crystal  symmetry  case  theory  conduction-band effective mass [m0]
Pb₂ZrTiN₄  P4mm, #99  at the lattice parameters of Ba₂ZrTiN₄  PBEsol  0.59